First-principles data

* Sr2Pd2In3 (001) (C2/m), 13.9-Å-thick slab: PBEsol surface energy per unit area 0.96 J m⁻²
* TiMnAl2 (110) (P4/mmm), 5.9-Å-thick slab: PBEsol surface energy per unit area 2.00 J m⁻²
* Y2SnC (P63/mmc), (10-10) surface, 12.4 Å film: WC (remark: doubtful: it includes the strain energy of another functional's geometry) surface energy per unit area 1.57 J m⁻²
* ThCu2P2 (P-3m1), (11-20) surface, 7.9 Å film: PBEsol surface energy per unit area 1.23 J m⁻²
* ordered Ga0.2Al0.8As0.4Sb0.6 (100) (I-4m2), 4.2-Å-thick slab: PET-OMat-S+D3(BJ) (machine-learned potential) surface energy per unit area 0.66 J m⁻²
* Y2ScZr3N6 (010) (C2/m), 4.9-Å-thick slab: r2SCAN+SOC (remark: doubtful: it includes the strain energy of another functional's geometry) surface energy per unit area 2.66 J m⁻²
* Ta2NbWRu2 (Cmmm), (100) surface, 4.4 Å film: HISS (remark: doubtful: it includes the strain energy of another functional's geometry) surface energy per unit area 2.92 J m⁻²
* K2CdCl4 (100) (C2/m), 17.2-Å-thick slab: r2SCAN-L (remark: doubtful: it includes the strain energy of another functional's geometry) surface energy per unit area 0.22 J m⁻²
* TaVW4 (P4/mmm), (110) surface, 8.9 Å film: BEEF-vdW (remark: doubtful: it includes the strain energy of another functional's geometry) surface energy per unit area 3.20 J m⁻²
* V10Mn (001) (C2/m), 9.7-Å-thick slab: HISS (remark: doubtful: it includes the strain energy of another functional's geometry) surface energy per unit area 2.86 J m⁻²
* Fe5Ir (P4/mmm), (101) surface, 10.7 Å film: PBEsol surface energy per unit area 2.92 J m⁻²
* monoclinic GeO2 (001), 9.6-Å-thick slab: PET-OMAD-S (machine-learned potential) surface energy per unit area 1.28 J m⁻²